With r²SCAN, we obtain for MgAg6Al3 (#11) a density of 7.50 g/cm³, an energy above competing phases of 28 meV/atom, a cohesive energy of 3.04 eV/atom and a states at Fermi level of 0.22 per eV per atom. Calculations on Ba2BiInO6 (#225) with r²SCAN yield a density of 7.61 g/cm³, an energy above competing phases of -29 meV/atom and a cohesive energy of 4.72 eV/atom. Calculations on CuSc5Se4 (I4/m) with r2SCAN+rVV10 yield a density of 5.04 g/cm³, an energy above competing phases of 30 meV/atom, a cohesive energy of 5.12 eV/atom and a states at Fermi level of 0.30 per eV per atom. With r2SCAN+rVV10, we obtain for MnIn15Se16S8 (P1) a density of 4.23 g/cm³, an energy above competing phases of 113 meV/atom and a cohesive energy of 3.38 eV/atom. Calculations on TbO(NO3) (#113) with r2SCAN+rVV10 yield a density of 5.24 g/cm³ and an energy above competing phases of 54 meV/atom. Calculations on pre-perovskite lead(II) titanate (#87) with r2SCAN+U yield a density of 6.81 g/cm³ and an energy above competing phases of 7 meV/atom. In experiments on PbTiO3 (P4mm), the density is 7.9 g/cm³ (single crystal). Calculations on SrAuIn (#62) with r2SCAN+rVV10 yield a density of 8.58 g/cm³, an energy above competing phases of -35 meV/atom, a cohesive energy of 3.54 eV/atom and a states at Fermi level of 0.37 per eV per atom. Calculations on Li2HgSnTe4 (#121) with r2SCAN+rVV10 yield a density of 5.41 g/cm³, an energy above competing phases of 6 meV/atom and a cohesive energy of 2.71 eV/atom.